DFT results

Q: What does ωB97M-V/SMD//B3LYP-D4 give for the aqueous oxidation of the Si-C bond of SiF3-CH2SiH3 (a cluster model of SiC or SiCO) by H2SO5 (3 further explicit waters, etchant at 1 mol/L, its parts already together, multistep oxidation) (remark: this method missed its lab check; probably too high, as this functional overestimates saddles with a long O-O bond)?
A: The Gibbs energy of TS II relative to the separated reactants, C–O bond formation, Si–C bond cleavage, O–O bond cleavage and H transfer, 25 °C is 148.5 kJ/mol.